Within r²SCAN+rVV10, a film of P-31c Ti6O(0001) on F-43m AlSb(111)A, lattice match 2 is found to have a smallest cross-interface atomic separation of 2.66 Å and an interface dipole potential step ΔV of 0.873 eV.

ML PtS2 in contact with Au(110) was studied in r²SCAN+rVV10 with HSE06 band edges (remark: this method failed a lab check: a barrier's change between two contacts, against spectra), where its Schottky barrier to the conduction band equals 0.835 eV and its Schottky barrier to the valence band equals 1.82 eV.

Within r2SCAN, the (121) surface of ZnGa2GeP4 (I-4) is found to have a specific surface energy of 0.94 J m⁻².

Im-3m Fe(111) on top of P-3m1 CaO2H2(0001) was studied in r²SCAN+rVV10 with HSE06 band edges (remark: this method failed a lab check: a barrier's change between two metals on one substrate), where its Schottky barrier to the conduction band equals 1.98 eV and its Schottky barrier to the valence band equals 4.16 eV.